First-principles data

Formula & Space group & Functional & Result \\
\hline
TlPb$_2$BrCl$_4$ & C2/m & r²SCAN+rVV10 & electron DOS mass m$_{de}$ 0.56 mₑ; electron effective density of states (Nc) at 300 K 1e+19 per cm³; energy separation to the next conduction band 0.42 eV; effective mass of a hole (m*$_h$) 1.3 mₑ; density-of-states mass m$_d$* for holes 1.4 mₑ; valence band effective density of states N$_v$ at 300 K 4.1e+19 per cm³ \\
Zr4AuInN2 & P-6m2 & r²SCAN & λ$_{dip}$ (reflectance) 520 nm; reflectance at the dip 46 % \\